According to LAK on r2SCAN geometries, a Zn atom (bonded to 4 O; 2.80 Å from the defect) at interstitial H (charge -1; as a hydroxyl; nearest metals In at 2.5 Å, Zn at 2.6 Å, In at 2.8 Å, Zn at 2.8 Å and Zn at 2.8 Å) in amorphous InGaZnO4 of low density (4.75 g/cm³) (remark: such values missed their lab check; a learned potential made the glass; metals trap two of the electrons, and in HSE06 such forms are almost never as stable as charge +1; includes a lasting rearrangement of the glass) has an electric quadrupole interaction constant C_Q(⁶⁷Zn) of -16.7 MHz.